First-principles data

crystal, functional, E − E_anatase [meV per atom]
brookite TiO2, SevenNet-l3i5 (machine-learned potential), 15.50